{"compound": "V6Cr5Ir", "space_group": "Immm", "method": "r²SCAN", "net spin moment [μB per atom]": 0.16}
{"compound": "Sc6CSb2", "space_group": "Fm-3m", "method": "r²SCAN", "net spin moment [μB per atom]": 0.45}